Computed values

At the vdW-DF level, TiMoS₂SeTe [Pm] (remark: doubtful: it includes the strain energy of another functional's geometry) shows an excess enthalpy over a mechanical mixture of Pm Mo₂S₂SeTe and Pm Ti₂S₂SeTe of 39.95 meV/atom.